[r2SCAN+rVV10] α-cristobalite SiO₂(101) with 4.9 Q³ silanols/nm², C atom (in C6H17N3Zr; bonded to 3 H and N; one of 5 alike) of the adsorbed product of the step O-Zr(NMe2)3* + O → O-Zr(NMe2)2(NMeCH2)* + OH (earlier: Zr(NMe2)4 binds at O-H and loses NMe2 as HNMe2), coverage 0.61 per nm² (remark: the product may have lower forms): carbon–hydrogen bond length = 1.10 Å, carbon–nitrogen bond length = 1.45 Å, height z (z = 0 at the top heavy atom of the adsorbate-free surface) = 2.1 Å